First-principles data

Formula  Space group  Case  Functional  Remark  Result
monoclinic B12C2Ge  Cm  -  DFT (PBEsol)  -  theoretical lowest direct band-gap energy E_dir 2.246 eV
Pt2Ni2GeSi3  Pm  +1.6% biaxial strain in the (001) plane  DFT (PBEsol)  -  electronic DOS in a window of about ±0.2 eV centered on the Fermi energy 0.232 states/eV per atom; strain energy E_s 5.803 meV per atom; mean in-plane stress (negative in compression) 4.173 GPa
cubic Mn2O4Si  Fd-3m  on the lattice of Co2SiO4  DFT-LDA  doubtful  electronic DOS in a window of about ±0.4 eV centered on the Fermi energy 0.576 states/eV per atom; near-E_F spin polarization 39.10 %
monoclinic Ca4O8PbSn  P2/m  -1% biaxial strain in the (100) plane  r2SCAN meta-GGA  -  distance from O to its farthest first-shell neighbor 2.515 Å; strain component in the direction normal to (100) 0.583 %